First-principles data

Compound & Space group & Case & Functional & Remark & Result \\
\hline
asymmetric 61.9° grain boundary (1 -5 5)/(-7 -1 1) (Σ17) in bcc Mo & - & - & r2SCAN meta-GGA & - & area-normalized excess volume 0.24 Å; shortest molybdenum-molybdenum distance 2.39 Å \\
CCN adsorbate on Ru/Si-terminated RuSi(110) in the CsCl structure & - & - & rev-vdW-DF2 & - & net QTAIM charge on the adsorbate -1.20 e; change in work function due to adsorption of one adsorbate per 0.97 nm² 1.02 eV; ω$_{max}$ of the adsorbate (harmonic) 2137 cm⁻¹ \\
the gas-phase dissociation FeCpH(CO)⁺ (rearranged) → FeCpH + CO⁺ & - & - & ωB97M-V//ωB97X-D3(BJ) & not checked against measurements & ΔE$_{diss}$(0 K) 8.01 eV \\
W & Im-3m & free-standing 1.35 nm thick (110) film, 6 atomic layers, 300 K, current along [001] & RPBE on rescaled r²SCAN geometries & not checked against measurements & ballistic conductance divided by width (G$_{b}$/W) 19.7 G₀/nm; area-normalized ballistic conductance 1.12 ×10¹⁵ S/m²; ballistic conductance per area normalized to the bulk value 1.25; σ/σ$_{bulk}$ in the constant relaxation time approximation with τ = τ$_{bulk}$ 1.09 \\